Calculated properties

Task: estimate the fully quasi-harmonic phonons in HSE06 (with r2SCAN's k-mesh correction) result for tetragonal Ag2 Mg1 Sn1 Te4 in I-42m, no. 121.
Answer: mean linear thermal expansion at 300 K in the full quasi-harmonic approximation by HSE06 8.4 10⁻⁶/K